First-principles data

We ran DFT-PBEsol on the point defect In_Sn in a sheet of SnAsSe3 (on 1 of 6 sublattice sites) (remark: doubtful) and found that its total magnetization of the cell is 0.495 μB and its maximum local spin moment is 0.032 μB.

We ran PBE+D3(BJ) on the point defect N_O (site 1 of 2) in InGaAl2O6 [R3, No. 146] (N doping level: 16.7%) and found that its total magnetization of the cell is 1 μB and its maximum local spin moment is 0.629 μB.

When the (010) surface of In3AlGaAs5 [Cm, No. 8] (6.3 Å thick film) is calculated with PET-OMat-S+D3(BJ) (machine-learned potential), the γ_surf is 0.75 J/m2.

When CuCdHf2O6 [R3, No. 146] is calculated with revPBE (remark: doubtful: the run may have ended in a false, metastable or unconverged electronic or spin state), the magnetic moment per atom is 0.00 μB/atom.